{"compound": "(1 1 0)-oriented C49 titanium disilicide surface", "system": "10.2 Å thick film", "method": "PBEsol", "surface energy [J/m^2]": 2.1}
{"compound": "(1 0 0)-oriented ZnCuMg4 surface", "space_group": "I422, no. 97", "system": "16.4 Å thick film", "method": "HSE12s", "remark": "doubtful: it includes the strain energy of another functional's geometry", "surface energy [J/m^2]": 0.9}
{"compound": "SrPdSb", "space_group": "P-6m2", "system": "(11-20) surface, 4.5 Å film", "method": "r²SCAN", "surface energy [J/m^2]": 0.9}
{"compound": "(11-20)-oriented Hf2CSn surface", "space_group": "R3m, no. 160", "system": "8.2 Å thick film", "method": "HSE06", "remark": "doubtful: it includes the strain energy of another functional's geometry", "surface energy [J/m^2]": 2.2}
{"compound": "(11-20)-oriented AcCsSSe surface", "space_group": "R3m, no. 160", "system": "6.7 Å thick film", "method": "MACE-MPA-0 (machine-learned potential)", "surface energy [J/m^2]": 0.6}
{"compound": "(10-11)-oriented CoFe4 surface", "space_group": "P-3m1, no. 164", "system": "8.4 Å thick film", "method": "MACE-MPA-0 (machine-learned potential)", "surface energy [J/m^2]": 2.2}
{"compound": "Y3Ru2In", "space_group": "P4/mmm", "system": "(101) surface, 9.8 Å film", "method": "r²SCAN", "surface energy [J/m^2]": 1.6}
{"compound": "(1 1 0)-oriented Ni2PdCo surface", "space_group": "P4/mmm, no. 123", "system": "9.1 Å thick film", "method": "r²SCAN", "surface energy [J/m^2]": 2.1}
{"compound": "(11-20)-oriented Pb4SSe2Te surface", "space_group": "R3m, no. 160", "system": "4.3 Å thick film", "method": "r²SCAN", "surface energy [J/m^2]": 0.2}
{"compound": "(0 0 1)-oriented MnMgF4 surface", "space_group": "C2/c, no. 15", "system": "3.6 Å thick film", "method": "vdW-DF2", "remark": "doubtful: it includes the strain energy of another functional's geometry", "surface energy [J/m^2]": 0.6}
{"compound": "(1 0 0)-oriented VAg2KO4 surface", "space_group": "I-42m, no. 121", "system": "8.7 Å thick film", "method": "PBEsol", "surface energy [J/m^2]": 0.3}
{"compound": "(0 1 0)-oriented Ga2SSeTe surface", "space_group": "Cm, no. 8", "system": "9.7 Å thick film", "method": "r2SCAN+D3(BJ)-ATM+SOC", "remark": "doubtful: it includes the strain energy of another functional's geometry", "surface energy [J/m^2]": 0.4}
{"compound": "(1 1 0)-oriented MoV3 surface", "space_group": "Cmcm, no. 63", "system": "9.8 Å thick film", "method": "HSE06", "remark": "doubtful: it includes the strain energy of another functional's geometry", "surface energy [J/m^2]": 3.0}
{"compound": "(0 1 0)-oriented Mn2La3N5 surface", "space_group": "Immm, no. 71", "system": "3.7 Å thick film", "method": "PBEsol", "remark": "not the ground state", "surface energy [J/m^2]": 1.3}
{"compound": "CdSn4Te5", "space_group": "I4", "system": "(110) surface, 7.0 Å film", "method": "MACE-MPA-0 (machine-learned potential)", "surface energy [J/m^2]": 0.2}
{"compound": "(1 1 0)-oriented CoNbGe surface", "space_group": "F-43m, no. 216", "system": "14.0 Å thick film", "method": "SevenNet-0 (machine-learned potential)", "surface energy [J/m^2]": 1.6}
{"compound": "Pt2CuGa", "space_group": "I4/mmm", "system": "(100) surface, 6.0 Å film", "method": "PBEsol", "surface energy [J/m^2]": 1.9}
{"compound": "V2Ni3", "space_group": "Cmcm", "system": "(001) surface, 6.1 Å film", "method": "HSE06", "remark": "doubtful: it includes the strain energy of another functional's geometry", "surface energy [J/m^2]": 2.2}
{"compound": "(1 0 1)-oriented Au4Nb surface", "space_group": "I4/m, no. 87", "system": "10.5 Å thick film", "method": "MS-PBEl", "remark": "doubtful: it includes the strain energy of another functional's geometry", "surface energy [J/m^2]": 1.4}
{"compound": "(0 1 0)-oriented Cu2Mg5Ca surface", "space_group": "Immm, no. 71", "system": "12.3 Å thick film", "method": "HSE12s", "remark": "doubtful: it includes the strain energy of another functional's geometry", "surface energy [J/m^2]": 0.8}
{"compound": "(0 1 0)-oriented CoTa5 surface", "space_group": "Cmmm, no. 65", "system": "13.3 Å thick film", "method": "HSE12", "remark": "doubtful: it includes the strain energy of another functional's geometry", "surface energy [J/m^2]": 2.8}
{"compound": "Sc3ZnAl3Si2", "space_group": "P-62m", "system": "(10-10) surface, 17.4 Å film", "method": "WC", "remark": "doubtful: it includes the strain energy of another functional's geometry", "surface energy [J/m^2]": 1.5}
{"compound": "(1 0 1)-oriented Mn4V5Ti surface", "space_group": "P4/mmm, no. 123", "system": "11.2 Å thick film", "method": "LDA", "remark": "doubtful: it includes the strain energy of another functional's geometry", "surface energy [J/m^2]": 3.7}
{"compound": "RbCaCl3", "space_group": "I4/mcm", "system": "(100) surface, 14.7 Å film", "method": "CHGNet 0.3.0 (machine-learned potential)", "surface energy [J/m^2]": 0.2}